Computed values

1. a Si dangling bond (backed by two N and one O) near the interface of Si4O5N2 on Si(001), 1.9 Å into the amorphous Si4O5N2 from interface 1, total charge 0, reaction: Si-H + NH3 → Si-NH2 + H2: r²SCAN+rVV10 (remark: one path at one site in one model; a route with other bond changes is lower; an end point may not be fully relaxed; more than one step, with one saddle converged; not checked against measurements) energy of the transition state with respect to a lone neutral passivated site and a free NH3 molecule 1.94 eV
2. undercoordinated Si atom with three O neighbours near the interface of 4H-SiC/SiO2 on the polar faces of the 4H-SiC, 4.6 Å into the amorphous SiO2 from interface 1, the Si face, (0001), of 4H-SiC against SiO2, total charge 0, reaction: Si-H + NH3 → Si-NH2 + H2: RPBE (remark: one path at one site in one model; an end point may not be fully relaxed; not checked against measurements) energy of the transition state with respect to a lone neutral passivated site and a free NH3 molecule 2.46 eV, energy of the reaction end point, taking the isolated charge-neutral passivated site plus NH3(g) as zero 0.13 eV